Compound  System  Functional  Remark  Initial-state In 1s core-level binding energy shift relative to the In average in the defect-free film [eV]  Defect-induced initial-state shift in the In 1s binding energy of the same atom [eV]
reduced-density amorphous InGaZnO₄ (ρ = 5.53 g cm⁻³)  In atom (bonded to 5 O; to 6 O without the defect; 2.74 Å from the defect) at an O vacancy holding one H (charge -1; as H on metal; the missing O was bonded to 4 In; nearest metals In at 1.9 Å, In at 2.0 Å, In at 2.5 Å, In at 2.7 Å and Ga at 3.6 Å)  r²SCAN  not checked against measurements; a learned potential made the glass; metals trap two of the electrons, and in HSE06 such forms are almost never as stable as charge +1; includes a lasting rearrangement of the glass; without the cell's charged background, about 0.2 eV higher per unit of positive charge; with the core hole its sign may differ  -0.20  -0.12